* SrY2O4 [Pnma]: HSE06 ΔHf -3.46 eV/atom
* orthorhombic Ca1 Mg1 S1 Se1 [Amm2], -3.6% uniaxial deformation along [010]: r2SCAN lowest zone-center optical phonon frequency (negative if imaginary) -121.2 cm-1